Computed values

compound & symmetry & system & functional & remark & result \\
\hline
trigonal TlMgGaCl$_6$ & P312 & on the lattice of TlMgInCl6 & DFT-r2SCAN & without LO-TO splitting & top zone-centre optical mode 283 cm-1 \\
orthorhombic WMo$_2$ & Fmmm & - & PET-OMAD-S (machine-learned potential) & without LO-TO splitting & top zone-centre optical mode 236 cm-1 \\
trigonal ordered Mg$_{0.5}$Cd$_{0.5}$HOCl & P3m1 & - & DFT-r2SCAN & - & D$_{calc}$ 3.565 g/cm^3; nearest-neighbor distance averaged over all atoms 1.692 angstrom; a-axis length 3.528 angstrom; lattice constant c 10.45 angstrom; mean Mg-site bond distance (CN = 3) 2.164 angstrom \\
orthorhombic Co$_4$ZrTaSi$_4$ & Cmmm & -1.6% biaxial strain in the (001) plane & PET-MAD-S 1.6 (machine-learned potential) & - & min. optical phonon freq. at Γ (imag. as negative) 75.00 cm-1 \\